Computed values

- VZn<sub>2</sub> in C2/m, in the unit cell of VAu<sub>2</sub>: r²SCAN spin polarization ratio near the Fermi energy 44.49 %, maximum local spin moment 2.637 Bohr magnetons
- Cr<sub>2</sub>TiTa<sub>2</sub>C<sub>5</sub> in R3m: GGA-PBEsol spin polarization ratio near the Fermi energy 44.94 %, maximum local spin moment 1.578 Bohr magnetons
- Mg2LaSmCu4 in P-6m2, +1% uniaxial strain along [0001], other dimensions held: GGA-PBEsol spin polarization ratio near the Fermi energy 65.38 %, maximum local spin moment 5.516 Bohr magnetons, strain energy E<sub>s</sub> 0.382 meV atom⁻¹, uniaxial stress σ (positive in tension) 0.589 GPa
- VSn2S3Te2Se in Cm, on the lattice of TaSn2S3Te2Se: r²SCAN+rVV10 spin polarization ratio near the Fermi energy 36.01 %, maximum local spin moment 1.419 Bohr magnetons